Computed values

Crystal	Space group	Case	Theory	Remark	Result
MnFe$_2$PdNi$_2$	#123	(110) face, 7.4 Å thin film	BEEF-vdW	-	electron work function 4.6 eV
FeCoRu$_2$Ga$_4$	#107	-	r²SCAN	doubtful	crystal density 9.551 g cm⁻³; ⟨d$_{NN}$⟩ 2.541 Å; lattice constant a 4.178 Å; unit-cell edge length c 23.74 Å; mean separation ⟨d⟩ between cobalt and its 8 closest neighbors 2.544 Å; mean separation ⟨d⟩ between ruthenium and its 8 closest neighbors 2.554 Å
CoCu$_5$Al	#160	(11$\bar{2}$0) face, 5.1 Å thin film	r²SCAN	-	magnetization M 0.3 μB per atom
FeCo2Ni5	Cmmm	-	WC	-	density of electronic states g(E) within roughly 0.4 eV on either side of the Fermi level 1.198 states/eV per atom; spin polarization ratio near the Fermi energy -63.72 %; maximum spin magnetic moment on a single atom 2.668 μB
Ba2MgSbO6	Fm-3m	-	vdW-DF-cx	-	density of electronic states g(E) within roughly 0.4 eV on either side of the Fermi level 0.658 states/eV per atom
Pb$_3$SSe$_2$	#15	(010) face, 19.2 Å thin film	r²SCAN	-	⟨d$_{NN}$⟩ 2.909 Å; film thickness t from the outermost nuclear positions 17.40 Å; closest atom–atom distance 2.791 Å
SnPtS$_4$	#156	neutral native Sn interstitial, 24 atoms/cell	LDA	-	theoretical E$_{gap}$ (HOMO-LUMO) 0.000 eV
Ca4HfNb3N8	R-3m	-	HSE06	-	E$_f$ -1.3 eV/atom
BaTa$_2$Se$_6$	#12	-	r²SCAN	doubtful	electron band mass 0.93 mₑ
B2 RhAl	Pm-3m	Sb substituting for Al, 1 in 16	HSE06	-	density of electronic states g(E) within roughly 0.4 eV on either side of the Fermi level 0.348 states/eV per atom
Au$_3$AgZn$_4$	#166	-	WC	-	density of electronic states g(E) within roughly 0.2 eV on either side of the Fermi level 0.237 states/eV per atom
tribarium silicate (Ba$_3$SiO$_5$)	#140	substitutional Mo on the Si site, sublattice concentration 1/4	PBE0	doubtful	theoretical largest energy gap near the Fermi level 2.467 eV
W$_2$S$_2$SeTe	#8	2D form, thickness 1 layer	rev-vdW-DF2	doubtful	ionization potential (IP) 5.6 eV
Ti$_2$Cu$_3$Al$_3$	#47	neutral Al vacancy (site 2 of 3), 32-atom cell, μ$_i$ = μ$_i$(pure element)	r²SCAN	-	defect formation energy 2.5 eV
Al6C3N2	R-3m	Si substituting for Al (next to 1 C and 3 N), 1 in 24	LDA	doubtful	total magnetic moment per cell 0.124 μB; maximum spin magnetic moment on a single atom 0.018 μB
LaAg$_4$Al$_2$	#139	(100) face, 3.5 Å thin film	HSE06	-	theoretical band-gap energy 0.0 eV